Within HSE06, interstitial Pt in 4H-SiC (P63mc) (4H polytype, charge -1, spin 1/2, about C1 symmetry, nucleus: Pt with 3 C at 2.01 to 2.30 Å and 5 Si at 2.13 to 2.60 Å, part of the defect, 2.13 Å from the atom with the most spin) (remark: transition-metal guests' couplings missed their lab check) is found to have an isotropic ¹⁹⁵Pt hyperfine coupling a of -24.7 MHz and an axial ¹⁹⁵Pt hyperfine coupling b (A∥ = a + 2b) of 19.0 MHz.